Calculated properties

Within HSE06, Sn4Ge4SeSTe6 (space group Pm) (+2% biaxial strain in the (001) plane) is found to have a calculated minimum direct band gap of 0.590 eV, a strain energy E_s of 0.072 meV per atom and an avg. in-plane stress (+ = tension) of -0.194 GPa. MoTaSi2C4 (space group P3m1, no. 156) (under an applied pressure of 4 GPa) was studied in r2SCAN, where its near-Fermi-level density of states (DOS, window half-width ≈ 0.2 eV) equals 0.385 states/eV per atom. Mn4TiSc (space group F-43m, no. 216) (up-up-down-down magnetic structure) was studied in MS-PBEl, where its magnetization M equals 0.00 μ_B/atom. Na2CN2 (space group C2/m) (+2% biaxial strain in the (001) plane, other dimensions held) was studied in PBEsol, where its m_e* equals 0.70 mₑ. CoRh2 (space group C2/m, no. 12) was studied in PET-OMat-S (machine-learned potential), where its bulk modulus K equals 165 GPa. Within PBEsol+DMFT, Ir8Nb (space group I4/mmm, no. 139) is found to have a highest long-lived on-site d-electron moment in the paramagnetic (PM) phase of 0.051 μB, a largest instantaneous d-shell magnetic moment of 1.688 μB and a quasiparticle mass enhancement of 1.003. GaPd6Zr (space group Amm2, no. 38) was studied in HISS, where its near-Fermi-level density of states (DOS, window half-width ≈ 0.4 eV) equals 0.185 states/eV per atom. Within rSCAN, FeSbP (space group Pmn21) is found to have a volume of 16.1 Å3/atom.